Crystal  Case  Method  Remark  Result
amorphous HfO2 surface with an OH density of 6.7 nm⁻²  reaction [C2H3O2]* + Hf(OtBu)4 → OtBu* + [C2H3O2]Hf(OtBu)3* (Hf(OtBu)4 = tetrakis(tert-butoxo)hafnium) at a full inhibitor layer of acetic acid (bound by AcOH + OH* → C2H3O2* + H2O; 6.7 per nm²), 1.19 nm² cell, gas at 10 Pa  transition-state theory on rev-vdW-DF2//r²SCAN+rVV10  not checked against measurements; from a constrained structure, not a true saddle; one patch of a glass that a learned potential made; other bonds change too; with estimated vibrations  log10(k_rev/s⁻¹) at 250 °C 11.4
W(110) (clean surface)  reaction HfCp2Me2 → Hf(C5H5)2Me* + Me* (HfCp2Me2 = bis(cyclopentadienyl)dimethylhafnium) at a full inhibitor layer of ethanol (bound by EtOH → C2H5O* + ½ H2; 6.7 per nm²), less one molecule per cell,, 1.48 nm² cell, gas at 10 Pa  transition-state theory on optB88-vdW//r²SCAN+rVV10  not checked against measurements; a product has no bond to the surface, and might desorb; an unconfirmed saddle; the reference layer relaxed to a lower form; with estimated vibrations  log10(k_rev/s⁻¹) at 250 °C 2.3
Cu(111) (clean surface)  reaction [C5H7O2]* + Zr(NMe2)4 → NMe2* + [C5H7O2]Zr(NMe2)3* (Zr(NMe2)4 = tetrakis(dimethylamido)zirconium) at a full inhibitor layer of acetylacetone (enol) (bound by Hacac → C5H7O2* + ½ H2; 2.7 per nm²), less one molecule per cell,, 1.48 nm² cell, gas at 10 Pa  transition-state theory on r²SCAN+rVV10  not checked against measurements; a product has no bond to the surface, and might desorb; from a constrained structure, not a true saddle; with estimated vibrations  log10(k_rev/s⁻¹) at 250 °C 5.9
Mo(110) (clean surface)  reaction MoO2Cl2 → MoO2Cl* + Cl* at a full inhibitor layer of 3-hexyne (bound by hexyne → C6H9* + ½ H2; 3.3 per nm²), less one molecule per cell,, 1.54 nm² cell, gas at 10 Pa  transition-state theory on optB88-vdW//r²SCAN+rVV10  not checked against measurements; an unconfirmed saddle; other bonds change too; with estimated vibrations  log10(k_rev/s⁻¹) at 400 °C 9.3
Ru(0001) (clean surface)  reaction Hf(NO3)4 → HfN4O12* (with its ring open) at a full inhibitor layer of acetylacetone (enol) (bound by Hacac → C5H7O2* + ½ H2; 2.5 per nm²), less one molecule per cell,, 1.57 nm² cell, gas at 10 Pa  transition-state theory on rev-vdW-DF2//r²SCAN+rVV10  not checked against measurements; other bonds change too; with estimated vibrations  log10(k_rev/s⁻¹) at 250 °C 0.7; log10 of the reactive sticking coefficient at 250 °C 0.0
bare TiN(100)  reaction Ru(EtCp)2 → C14H17Ru* + H* (by C-H scission, on the surface's metal atoms; Ru(EtCp)2 = bis(ethylcyclopentadienyl)ruthenium), 1.16 nm² cell, gas at 10 Pa  transition-state theory on r²SCAN+rVV10  this method missed its lab check on sticking probabilities; crowded by its periodic images  log10(k_rev/s⁻¹) at 250 °C 3.9; log10 of the reactive sticking coefficient at 250 °C -7.1
amorphous Al2O3 surface with an OH density of 7.2 nm⁻²  reaction [C4H9O3P]H* + HfCl4 → [C4H9O3P]HfCl3* + HCl at a full inhibitor layer of butylphosphonic acid (bound by BuPO3H2 + OH* → PC4H10O3* + H2O; 5.4 per nm²), less one molecule per cell,, 1.11 nm² cell, gas at 10 Pa  transition-state theory on r²SCAN+rVV10  not checked against measurements; a chelated product may be lower; one patch of a glass that a learned potential made; the reference layer relaxed to a lower form; the slab has a lower form; with estimated vibrations  log10(k_rev/s⁻¹) at 250 °C 11.4